Computed values

With PBEsol ΔSCF on r2SCAN+rVV10 geometries, we obtain for a surface Y atom (bonded to 5 O, and to Cl of the adsorbate; 0.9 Å below the adsorbate-free surface's top heavy atom; one of 3 alike) beside reacted HCl (split into Cl (on Y) and H (on O)) on bixbyite Y2O3 exposing an adsorbate-free (111) plane (coverage 0.52 per nm²) (remark: its lab check passed, but had no case like this; its calibration, in a metal, may not carry over; other products may be lower; less sure for a transition metal in a compound) an Y 3d5/2 binding energy (referenced to the vacuum level of the adsorbate-free surface, calibrated to one measured line) of 160.97 eV.